{"formula": "Be5Te4Se", "sg": "I-4", "case": "Sb on Te's site", "xc": "the study of a defect (r2SCAN, along one configuration coordinate)", "full width at half height of the defect luminescence band at room temperature [eV]": 0.25, "Huang–Rhys parameter S of the defect center": 3.1}